Simulation summary

r²SCAN+D3(BJ) gives a two-dimensional structure of indium monotelluride (180°-twisted bilayer, Te-on-Te stacking) a computed E_g^dir of 1.666 eV.